Task: estimate the PBEsol result for FePd4Sc5 (P4/mmm).
Answer: B0 126 GPa

Task: estimate the PET-MAD-S 1.6 (machine-learned potential) result for AuCu5Sn6 (C2/m).
Answer: B0 84 GPa

Q: What does r2SCAN give for MgTa2B6 (P6/mmm)?
A: The B0 is 266 GPa.

Q: What does SevenNet-l3i5+D3(BJ) (machine-learned potential) give for AsI6MgNa (P312)?
A: The B0 is 22 GPa.

Q: What does HISS give for BiF6K (R-3)?
A: The B0 is 12 GPa.

Q: What does PBEsol give for F2Fe2O4Sr3 (I4/mmm)?
A: The B0 is 93 GPa.

Q: What does PBEsol give for Mo4NbW (Cmmm)?
A: The B0 is 272 GPa.

Task: estimate the r2SCAN result for GaPtTi (P63/mmc).
Answer: B0 179 GPa

Task: estimate the PBEsol result for AuGdMg2 (I4/mmm).
Answer: B0 66 GPa

Q: What does PBEsol give for Tl3ClBr2 (P-3m1)?
A: The B0 is 22 GPa.

Q: What does r2SCAN give for In2Ir2La (I4/mmm)?
A: The B0 is 111 GPa.

Task: estimate the PBEsol result for MgZrCu (P4/nmm).
Answer: B0 72 GPa

Q: What does MACE-MPA-0+D3(BJ) (machine-learned potential) give for Al6TeSe2S3 (P3m1)?
A: The B0 is 33 GPa.

Q: What does MACE-MPA-0 (machine-learned potential) give for Mo5Ta2 (C2/m) (on the lattice of V2Mo5)?
A: The B0 is 473 GPa.

Task: estimate the r2SCAN result for NbIr2Al3 (P4/mmm).
Answer: B0 206 GPa

Q: What does r2SCAN give for BaHSI (P63mc)?
A: The B0 is 19 GPa.

Q: What does PBEsol give for Al4GaN5 (I-4m2)?
A: The B0 is 199 GPa.

Q: What does PET-OMat-S (machine-learned potential) give for IrMoTaTi (F-43m)?
A: The B0 is 225 GPa.

Task: estimate the PET-MAD-S 1.6+D3(BJ) (machine-learned potential) result for AsCl2SbTe2 (Cm) (on the lattice of Te2BiAsCl2).
Answer: B0 14 GPa

Task: estimate the LDA result for CoFeNi6 (P4/mmm).
Answer: B0 254 GPa

Task: estimate the MACE-MPA-0 (machine-learned potential) result for BiIn3Te2 (I4/mmm).
Answer: B0 38 GPa

Q: What does PBEsol give for AcLi2NaP2 (P-3m1)?
A: The B0 is 53 GPa.

Q: What does PET-OMAD-S (machine-learned potential) give for Al3Pt2Rh (P4/mmm)?
A: The B0 is 189 GPa.

Task: estimate the SevenNet-l3i5 (machine-learned potential) result for MoPtTi (Cmmm) (remark: doubtful: it relaxed to a cell whose proportions differ from the given one's by over 8%).
Answer: B0 210 GPa